crystal  space group  functional  remark  enthalpy of mixing ΔH_mix from the Imm2 end members Cd2ZnSe3 and Hg2ZnSe3 [meV atom⁻¹]
CdHg3Zn2Se6  P1  HSE06  doubtful: it includes the strain energy of another functional's geometry  0.385